DFT results

We ran GGA-PBEsol on a neutral Fe-on-Mn antisite (8-fold site) in Mn5FeNi4 (space group P4/m) (30-atom cell) and found that its DOS within ~0.4 eV of E_F is 0.998 states/eV per atom, its spin polarisation of the electronic states near the Fermi level is -8.28 %, its net spin magnetization integrated over the cell is 62.41 μB and its largest single-site spin moment (m_max) is 3.415 μB.

We ran r2SCAN meta-GGA on Y2TaPt4Ge3 (space group C222) and found that its DOS within ~0.4 eV of E_F is 0.526 states/eV per atom.

We ran HISS on the neutral V_Si defect (site 2 of 4) in AlSi₅Sr₄Zn₂ (space group P-6m2, no. 187) (36-site supercell) and found that its DOS within ~0.4 eV of E_F is 0.209 states/eV per atom.

We ran GGA-PBEsol on AgY₃Zn₂ (space group P4/mmm, no. 123) and found that its DOS within ~0.4 eV of E_F is 0.859 states/eV per atom.

When Au₄In₃Sb₂Sn₃ (space group Cm, no. 8) is calculated with r²SCAN+SOC, the DOS within ~0.4 eV of E_F is 0.377 states/eV per atom.

We ran BEEF-vdW on the neutral V_Cu defect in Cu₄Ga₈Y (space group C2/m, no. 12) (26-site supercell) and found that its DOS within ~0.4 eV of E_F is 0.306 states/eV per atom.

We ran r2SCAN meta-GGA on the Sb_P defect in InNi₅P (space group P4/mmm, no. 123) (on 1 of 4 sublattice sites) (remark: doubtful: the average over energy may be far from the value at the Fermi level itself, and can even change the other way) and found that its DOS within ~0.4 eV of E_F is 0.419 states/eV per atom.

We ran r²SCAN+SOC on the In_Ag defect in Ag₃Al₂Sr (space group P6/mmm, no. 191) (on 1 of 18 sublattice sites) and found that its DOS within ~0.4 eV of E_F is 0.409 states/eV per atom.

When the neutral Ga_Y defect (next to 1 Ga, 12 Ni and 3 Y) in GaNi₈Y₃ (space group Cm, no. 8) (36-site supercell) is calculated with HSE06 hybrid DFT, the DOS within ~0.4 eV of E_F is 0.513 states/eV per atom.

When Cu₂MgZn₆ (space group C2/m, no. 12) is calculated with r2SCAN meta-GGA, the DOS within ~0.4 eV of E_F is 0.252 states/eV per atom.

When Cu₄RhTi (space group F-43m, no. 216) is calculated with WC, the DOS within ~0.4 eV of E_F is 0.643 states/eV per atom.

When Al₈Mn₄Y (space group I4/mmm, no. 139) is calculated with r²SCAN+rVV10, the DOS within ~0.4 eV of E_F is 0.576 states/eV per atom.

When ordered Hf₃In₀.₅Al₀.₅ (space group P4/mmm, no. 123) is calculated with r²SCAN+rVV10, the DOS within ~0.4 eV of E_F is 0.775 states/eV per atom.

When the neutral V_Si defect (site 1 of 3) in GeRu₆Si₅ (space group Pmmm, no. 47) (24-site supercell) is calculated with HSE06 hybrid DFT, the DOS within ~0.4 eV of E_F is 0.192 states/eV per atom.

When the As_N defect in BN₂Zr₄ (space group P2₁/m, no. 11) (on 1 of 8 sublattice sites) is calculated with HSE06 hybrid DFT, the DOS within ~0.4 eV of E_F is 0.313 states/eV per atom.

When the neutral V_Pt defect (site 2 of 3) in NiPt (space group P2/m, no. 10) (36-site supercell) is calculated with v2-sregTM, the DOS within ~0.4 eV of E_F is 1.192 states/eV per atom, the spin polarisation of the electronic states near the Fermi level is -47.18 %, the net spin magnetization integrated over the cell is 19.19 μB and the largest single-site spin moment (m_max) is 0.864 μB.

When the neutral Cu_Zn defect in Cu₇Zn (space group Fm-3m, no. 225) (32-site supercell) is calculated with r2SCAN meta-GGA, the DOS within ~0.4 eV of E_F is 0.282 states/eV per atom.

We ran GGA-PBEsol on the neutral V_Zn defect in GeNSr₂Zn (space group P-1, no. 2) (30-site supercell) and found that its DOS within ~0.4 eV of E_F is 0.214 states/eV per atom.

We ran r2SCAN meta-GGA on a neutral Zn interstitial in Ca2Zn3Ga4Al (space group P-4m2) (30-atom cell) and found that its DOS within ~0.4 eV of E_F is 0.226 states/eV per atom.

We ran GGA-PBEsol on Ge₅La₈Sb (space group I-4, no. 82) and found that its DOS within ~0.4 eV of E_F is 0.647 states/eV per atom.

We ran optB88-vdW on the Sb_Co defect in AlCo₂Si₂ (space group P-3m1, no. 164) (on 1 of 12 sublattice sites) and found that its DOS within ~0.4 eV of E_F is 0.290 states/eV per atom.

We ran r2SCAN meta-GGA on Al substituting for Ge (5-fold site) in LaCuNiGe2 (space group Cmme) (1 in 12) and found that its DOS within ~0.4 eV of E_F is 0.431 states/eV per atom.

We ran HSE06 hybrid DFT on the neutral Ag_P defect in AgO₈P₂Rh (space group P-1, no. 2) (36-site supercell) and found that its DOS within ~0.4 eV of E_F is 0.010 states/eV per atom, its net spin magnetization integrated over the cell is 2 μB and its largest single-site spin moment (m_max) is 0.767 μB.

When MgNZr₃ (space group Pm-3m, no. 221) is calculated with vdW-DF3-opt2, the DOS within ~0.4 eV of E_F is 0.562 states/eV per atom.

We ran DFT-LDA on the Hf_Sc defect in CaGa₂Pt₂Sc (space group P-3m1, no. 164) (on 1 of 6 sublattice sites) and found that its DOS within ~0.4 eV of E_F is 0.583 states/eV per atom.

When the neutral Se_As defect (site 3 of 3) in As₅Sc₆Se (space group C2/m, no. 12) (36-site supercell) is calculated with r2SCAN meta-GGA, the DOS within ~0.4 eV of E_F is 0.251 states/eV per atom.

We ran r²SCAN-L on HfMg₃Sc₄ (space group P4/mmm, no. 123) and found that its DOS within ~0.4 eV of E_F is 1.103 states/eV per atom.

When BaPb₃ (space group R-3m, no. 166) is calculated with DFT-LDA, the DOS within ~0.4 eV of E_F is 0.513 states/eV per atom.

When AuIr₂Zn₃ (space group P4/mmm, no. 123) is calculated with GGA-PBEsol, the DOS within ~0.4 eV of E_F is 0.367 states/eV per atom.

We ran SG4 on the neutral Te_P defect in CoPTe (space group Pmn2₁, no. 31) (24-site supercell) and found that its DOS within ~0.4 eV of E_F is 0.383 states/eV per atom.

When the Au_In defect in silver indium selenide (space group R-3m, no. 166) (on 1 of 7 sublattice sites) is calculated with GGA-PBEsol, the DOS within ~0.4 eV of E_F is 0.258 states/eV per atom.

When the Ti_Nb defect (14-fold site) in NNb₈ (space group P4₂/mnm, no. 136) (on 1 of 32 sublattice sites) is calculated with r²SCAN+SOC, the DOS within ~0.4 eV of E_F is 0.900 states/eV per atom.